Simulation summary

In2Mg4Ba (#166) was studied in r2SCAN meta-GGA, where its C_abs/V of a small sphere in water (400–700 nm) equals 13 μm²/μm³ and its C_abs/V of a small sphere in water (700–1350 nm) equals 4.0 μm²/μm³.
Within r2SCAN meta-GGA, Cd2Ca (#74) is found to have a C_abs/V of a small sphere in water (400–700 nm) of 25 μm²/μm³ and a C_abs/V of a small sphere in water (700–1350 nm) of 4.8 μm²/μm³.